Computed values

Crystal, Method, Ta-H distance (new bond in the first product) [Å], Ta-H Mayer bond order (new bond in the first product), Hirshfeld charge on the Ta in the first product [e]
ligand-exchange pathway from TaH(CH3)3Cl + BH3 to TaH2(CH3)3 + BH2Cl in the gas phase, ωB97X-D3(BJ), 1.77, 0.97, 0.64
ligand-exchange pathway from TaHCl4 + BH3 to TaH2Cl3 + BH2Cl in the gas phase, ωB97X-D3(BJ), 1.74, 0.98, 0.57